First-principles data

crystal; symmetry; case; functional; remark; result
AlCo3W2; #65; -; rVV10; doubtful: it includes the strain energy of another functional's geometry; E_f -0.08 eV/atom
AuFe2Pd3; #123; -; EAM (force field); -; V/N 14.1 Å³ per atom
As2CsK2Rb3; #156; -; HISS; -; calculated smallest valence-to-conduction band gap at the same k-point 0.852 eV
PbMg3SSe3; Pmm2; -; GGA-PBEsol; doubtful; directional harmonic mean hole mass ⟨1/mh*⟩⁻¹ 0.559 m_0
As2AuCs4Cu; #12; +1.5% [100] uniaxial strain, lateral dimensions fixed; GGA-PBEsol; doubtful; "mean electronic dielectric constant ε∞ 7.479; isotropically averaged refractive index n(λ → ∞) 2.735"
CaCuF6; #148; biaxial ε∥ = -0.8%, (0001) plane; r²SCAN+D3(BJ)-ATM; doubtful: the average over energy may be far from the value at the Fermi level itself, and can even change the other way; DOS near EF (about ±0.2 eV) 0.629 states/eV per atom
CaMg2Pt2; #139; -; HSE; -; lowest ω_opt(Γ) (< 0 if imaginary) 84.32 1/cm
K3WS4; I-43m; -; r²SCAN+SOC; -; DOS near EF (about ±0.4 eV) 0.550 states/eV per atom
Mo2N4TaW; #164; under 6 GPa; r²SCAN; -; V/N 10.0 Å³ per atom
YOs; P63/mmc; -; r²SCAN+D3(BJ); -; "DOS near EF (about ±0.2 eV) 0.361 states/eV per atom; avg. Fermi velocity vF 7.684 10⁵ m/s"
RbNaH2; Amm2; -; GGA-PBEsol; -; E_f -0.12 eV/atom
InLi2S3SeY; #6; -; GGA-PBEsol; -; lowest ω_opt(Γ) (< 0 if imaginary) 63.42 1/cm